MACE-MPA-0 (machine-learned potential) predicts that MgRuO4 (space group I4_1/a) has a ΔEf of -1.47 eV atom⁻¹.
PBEsol+SOC gives Ta2WCo9 (space group P-3m1) a calculated band gap of 0.00 eV.
PET-OMat-S (machine-learned potential) predicts that TbCo2B2 (space group I4/mmm) (remark: not the ground state) has a ΔEf of -0.56 eV atom⁻¹.
vdW-DF-cx gives neutral interstitial fluorine (F_{i}) in Ga5AlAs3Sb3 (space group Cm) (36-atom cell) a calculated max. energy gap near EF of 0.255 eV and a calculated E_gap (HOMO-LUMO) of 0.000 eV.
r2SCAN meta-GGA gives a neutral nickel-on-aluminum antisite defect (NiAl) (4-fold site) in NiZn2Al6 (space group P31m) (27-atom cell, from the pure elements) a formation energy of -0.24 eV.
r2SCAN meta-GGA predicts that Ni2In3Au5Ag2 (space group Imm2) has an average volume per atom of 17.2 Å³/atom.
DFT-LDA gives a boron-for-carbon substitution (BC) (site 2 of 3) in Zr7C3N4 (space group Cm) (1 in 9) a density of states within about 0.4 eV of the Fermi energy of 0.246 states/eV per atom.
BEEF-vdW predicts that ordered Ba0.5Sr0.5Au2(100) surface (space group Immm) (7.1 Å film) has an electron work function of 3.52 eV.
SevenNet-0 (machine-learned potential) predicts that Hf5Mn4Fe (space group P4/mmm) (remark: without LO-TO splitting) has a highest Γ-point phonon frequency of 201 cm⁻¹.
r2SCAN meta-GGA predicts that Mg2La3In4(010) surface (space group C2/m) (9.9 Å film) has a surface energy per unit area of 0.96 J/m2.
r2SCAN meta-GGA gives CaSn2Se3(010) surface (space group C2/m) (6.3 Å film) a surface energy per unit area of 0.60 J/m2.
r2SCAN meta-GGA gives a neutral Sb vacancy (site 3 of 6) in Ga2Al2AsSb3 (space group Cm) (48-atom cell, from the pure elements) (remark: doubtful) a formation energy of 3.31 eV.
r2SCAN meta-GGA predicts that a tin-for-aluminum substitution (SnAl) (site 1 of 3) in ordered Ga0.5Al0.5P0.5Sb0.5 (space group Pm) (1 in 12) has a substitution energy E_sub of 1.84 eV.
r2SCAN meta-GGA predicts that a neutral Y interstitial in Y2TeSe (space group P63/mmc) (32-atom cell) has a density of states within about 0.4 eV of the Fermi energy of 0.502 states/eV per atom.
rVV10 predicts that a gallium-for-silicon substitution (GaSi) in SiSSe (space group C2/m) (1 in 12) (remark: doubtful) has a total spin moment ms of the cell of 0.203 μ_B and a maximum local spin moment of 0.035 μ_B.
HSE06 hybrid DFT gives a germanium-for-tantalum substitution (GeTa) in GdTaO4 (space group P2/c) (1 in 4) a calculated max. energy gap near EF of 4.995 eV, a calculated E_gap (HOMO-LUMO) of 0.000 eV, a total spin moment ms of the cell of 27 μ_B and a maximum local spin moment of 6.846 μ_B.